First-principles data

| Crystal | Space group | System | Theory | Remark | Result |
|---|---|---|---|---|---|
| rhombohedral perovskite LaCrO3 | - | (10-10) biaxial strain, ε∥ = +3%, ε⊥ = 0 | mBJ | doubtful | mean electron effective mass 1.20 electron masses |
| C9H6AuClN3PS3 | P-1, #2 | - | rVV10 | - | hole mass (harmonic mean over directions) 1.933 m_e |
| La3Y3PSb5 | P1 | - | hybrid DFT (HSE06) | - | density of states within about 0.4 eV of the Fermi level 0.102 states/eV per atom |
| YInCl6 | C2/c, #15 | - | PBEsol0 | - | median energy of the optical transitions 10.89 eV |
| C6H15Cl3CuN2O | Pna21 | at 0.5 GPa | CHGNet 0.3.0+D3(BJ) (machine-learned potential) | - | lowest optical phonon at the zone centre (negative if imaginary) 26.52 cm⁻¹ |
| HfWV2Si4 | Pmm2, #25 | - | MS-B86bl | - | volume 14.6 Å³ per atom |
| K2MnF4 | Fmmm, #69 | at the lattice parameters of Rb2MnF4 | DFT (LDA) | doubtful | hole mass (harmonic mean over directions) 6.222 m_e |
| C6H12Se2 | P-1, #2 | - | r²SCAN+D3(BJ)-ATM | doubtful | hole mass (harmonic mean over directions) 4.155 m_e |